DFT results

| Compound | Symmetry | System | Theory | Remark | Result |
|---|---|---|---|---|---|
| Y6In5Ga | Cmmm | - | r2SCAN+D3(BJ)-ATM+SOC | - | density of states within about 0.4 eV of the Fermi energy 0.533 states/eV per atom |
| Zn3In2Ge3N8 | Cmm2, #35 | neutral point defect Zn_Ge (site 1 of 2), 32-atom cell | DFT (r2SCAN) | - | density of states within about 0.4 eV of the Fermi energy 0.217 states/eV per atom |
| In2ZrBr6 | R-3 | - | hybrid DFT (HSE06) | - | calculated E_g 2.9 eV |
| Tl2Se5 | - | (010) thin film, about 12 Å thick, with Te for the outermost Se | SOGGA | - | electron affinity 4.3 eV |
| Na2InGaS4 | I-4, #82 | - | DFT (r2SCAN) | - | C44 20.58 GPa; highest phonon frequency at q = 0 for the cell used in the calculation 364.4 cm⁻¹; polycrystalline Poisson's ratio ν (Hill average) 0.349; longitudinal sound speed in the polycrystalline material 4.053 km/s; polycrystalline shear wave velocity 1.951 km/s; Θ_D (elastic) 224.4 K |
| Sc4IrCuAuIn | P2/m | - | optB88-vdW | doubtful: it includes the strain energy of another functional's geometry | mixing energy relative to Sc4IrCu2In and Sc4IrAu2In in the R-3m structure 1.742 meV per atom |
| BaAgSbSe3 | P21/m | (001) surface, 9.0 Å film | PET-OMat-S+D3(BJ) (machine-learned potential) | - | specific surface energy 0.5 J/m2 |
| Fe3Al2 | Fdd2, #43 | - | MACE-MPA-0 (machine-learned potential) | - | lowest zone-center optical phonon frequency (negative if imaginary) 43.24 cm⁻¹ |